DFT results

monoclinic Sc₂InGaO₆ (Cm) by GGA-PBEsol -> formation energy per atom -2.6 eV/atom
orthorhombic Sn₂ZrTiO₆ (Pmm2) by r²SCAN (remark: doubtful: it includes the strain energy of another functional's geometry) -> formation energy per atom -2.6 eV/atom
trigonal ZrMoCN (P-3m1) by GGA-PBE -> formation energy per atom -0.5 eV/atom
ErNi4P2 (P42/mnm) by GGA-PBE -> formation energy per atom -0.8 eV/atom
rock-salt NaCl (Fm-3m) by GGA-PBE -> formation energy per atom -1.8 eV/atom [lab value: formation enthalpy -411.3 kJ/mol, or -2.131 eV/atom (cubic, 298 K)]
K4PtPdC4 (P-3m1) by WC (remark: doubtful: it includes the strain energy of another functional's geometry) -> formation energy per atom 0.0 eV/atom
AgAuTcCl6 (R3) by r²SCAN+SOC (remark: doubtful: it includes the strain energy of another functional's geometry) -> formation energy per atom -0.6 eV/atom
monoclinic RuRhAl₂ (P2/m) by PET-MAD-S 1.6 (machine-learned potential) -> formation energy per atom -1.0 eV/atom
tetragonal HfSnO₄ (P-4m2) by SevenNet-0 (machine-learned potential) -> formation energy per atom -2.5 eV/atom
CsLuScCAs (P42mc) by GGA-PBE (remark: doubtful: it includes the strain energy of another functional's geometry) -> formation energy per atom -0.4 eV/atom
trigonal SrCd₂Sb₂ (P-3m1) by PET-OMat-S (machine-learned potential) -> formation energy per atom -0.5 eV/atom
cubic KBaTiNbO₆ (F-43m) by r²SCAN -> formation energy per atom -3.1 eV/atom
rhombohedral RbBiO₂ (R-3m) by MACE-MPA-0 (machine-learned potential) -> formation energy per atom -1.4 eV/atom
SrGeAs2 (P3m1) by PBE+D3(BJ) -> formation energy per atom -0.1 eV/atom
tetragonal InGa₂P₂As (I-4m2) by PET-OMAD-S (machine-learned potential) -> formation energy per atom -0.3 eV/atom
orthorhombic AlB₇N₈ (Fmm2) by r²SCAN+rVV10 (remark: doubtful: it includes the strain energy of another functional's geometry) -> formation energy per atom -1.2 eV/atom